{"compound": "NbC-gated GaN with a 10-monolayer nitride barrier (layer sequence 9×Al, 1×Ga) and In in channel monolayer 3 at strain ε = −2.4%", "method": "DFT (PBEsol)", "remark": "planes in order from the GaN", "sheet carrier density n_s [10¹²/cm²]": 13.3, "minimum rumpling of a nitride plane [Å]": 0.60, "2DEG depth z_2DEG [Å]": 5.79}
{"compound": "TiN/AlN/GaN heterostructure under +0% strain with an 11-monolayer barrier and In in channel monolayer 4", "method": "LDA", "remark": "planes in order from the GaN", "sheet carrier density n_s [10¹²/cm²]": 26.5, "average barrier height [eV]": 1.98, "minimum rumpling of a nitride plane [Å]": 0.54, "2DEG depth z_2DEG [Å]": 7.42, "energy splitting between quantized subbands [eV]": 1.01}
{"compound": "NbN on nitride planes Al·Al·Al·Ga·Ga·Ga·Al·Al·Ga·Ga·Ga on GaN at +0% strain, In in channel plane 5", "method": "LDA", "remark": "planes in order from the GaN", "sheet carrier density n_s [10¹²/cm²]": 10.6, "average barrier height [eV]": 1.25, "minimum rumpling of a nitride plane [Å]": 0.55, "2DEG depth z_2DEG [Å]": 9.69, "energy splitting between quantized subbands [eV]": 0.893}
{"compound": "TiC/(AlN)_14/GaN stack (ε = +0%, In in channel plane 3)", "method": "LDA", "remark": "planes in order from the GaN", "sheet carrier density n_s [10¹²/cm²]": 29.0, "average barrier height [eV]": 2.21, "minimum rumpling of a nitride plane [Å]": 0.54, "2DEG depth z_2DEG [Å]": 5.41, "energy splitting between quantized subbands [eV]": 0.986}
{"compound": "Zr on nitride planes Al·Al·Al·Al·Al·Ga·Ga·Ga·Ga·Ga on GaN at +0.5% strain, In in channel plane 4", "method": "LDA", "remark": "planes in order from the GaN", "sheet carrier density n_s [10¹²/cm²]": 16.6, "average barrier height [eV]": 1.28, "minimum rumpling of a nitride plane [Å]": 0.54, "2DEG depth z_2DEG [Å]": 7.47, "energy splitting between quantized subbands [eV]": 0.963}